Calculated properties

| Crystal | Space group | Case | Functional | Remark | Result |
|---|---|---|---|---|---|
| Ta6WMo5 | C2/m | Ti substituting for Mo (site 3 of 3), 1 in 10 | optPBE-vdW | doubtful: it includes the strain energy of another functional's geometry | ΔE_sub 0.42 eV |
| WSn₃S₄Se₄ | R3m, No. 160 | - | hybrid DFT (HSE06) | - | electronic density of states near the Fermi level (within about 0.4 eV) 0.334 states/eV per atom |
| Ga₂AlBN₄ | P4̄2m, No. 111 | B-site In (In_B), 1 of 4 replaced | DFT (PBEsol) | - | ΔE_sub 1.49 eV |
| Pb₄CdTe₅ | C2/m, No. 12 | (100) facet, d_slab = 7.7 Å | DFT (PBEsol) | - | electron affinity (EA) 4.13 eV |
| Ni₃Al | Pmmn, No. 59 | (100) facet, d_slab = 8.1 Å | DFT (LDA) | - | electron work function 5.10 eV |
| FeSeS | P2₁/c, No. 14 | S-site P (P_S), 1 of 8 replaced | SCAN+rVV10 | doubtful: it includes the strain energy of another functional's geometry | ΔE_sub 0.66 eV |
| Sr₂CaAu | Pnma, No. 62 | - | PET-OMAD-S (machine-learned potential) | without LO-TO splitting | highest phonon wavenumber at q = 0 (without LO–TO splitting) 175 1/cm |
| Ga₂Ti₂O₇ | P2₁/c, No. 14 | Ga-site Cd (Cd_Ga), 1 of 8 replaced | DFT (r2SCAN) | - | computed largest energy gap near the Fermi level 2.695 eV; computed energy of the lowest unoccupied state relative to the highest occupied state 0.732 eV |